1. Ti5MoZn4 [P4/mmm]: r2SCAN density of states within about 0.4 eV of the Fermi level 0.770 states/eV per atom
2. AcMnOTe2 [C2/m]: PBEsol (remark: not the ground state) density of states within about 0.4 eV of the Fermi level 0.352 states/eV per atom, spin polarisation near the Fermi level 33.38 %, largest spin moment on one atom 3.693 μB
3. SnPt4Se10 [P-3m1]: optPBE-vdW density of states within about 0.4 eV of the Fermi level 0.213 states/eV per atom
4. ErCoC [P42/mmc]: HSE06 density of states within about 0.4 eV of the Fermi level 0.217 states/eV per atom, spin polarisation near the Fermi level 21.48 %, largest spin moment on one atom 2.969 μB